Calculated properties

formula, symmetry, case, functional, change of the net moment by a vacancy [μB]
Al4C6Hf3, "R-3m, rhombohedral", neutral vacant carbon site (Vac_C), DFT (r2SCAN), 0.00